Calculated properties

At the HISS level, carbon substituting for oxygen near the interface of amorphous Al2O3 on amorphous InGaZnO4 (depth in a-InGaZnO4 = 6.3 Å, relative to interface 2) (remark: one site in one model; shallow levels aren't counted; includes a wider rearrangement of the stack) shows a thermodynamically stable charge state for all Fermi levels in the gap of amorphous InGaZnO4 of 4 e.